The XPS Ga 2p signal of GaV4C3 in P63/mmc, No. 194 (reference: gallium, in space group 64) was studied in r2SCAN, where its binding energy from the Fermi level equals 1116.37 eV, its binding energy shift equals -0.03 eV, its initial state part of the shift equals -0.14 eV and its screening part of the shift equals 0.11 eV.
The XPS V 2p signal of Zn5V in Cmmm, No. 65 (reference: vanadium, in space group 229) was studied in r2SCAN, where its binding energy from the Fermi level equals 511.59 eV, its binding energy shift equals -0.51 eV, its initial state part of the shift equals 0.28 eV and its screening part of the shift equals -0.80 eV.
Within HSE06, the XPS Al 2p3/2 signal of Ti3AlN4 in Pm-3m, No. 221 is found to have a binding energy from the Fermi level of 75.67 eV.
The XPS Ti 2p signal of Ti3GeC2 in P63/mmc, No. 194 (reference: titanium, in space group 194) was studied in r2SCAN, where its binding energy from the Fermi level equals 454.22 eV, its binding energy shift equals 0.42 eV, its initial state part of the shift equals 0.12 eV and its screening part of the shift equals 0.29 eV.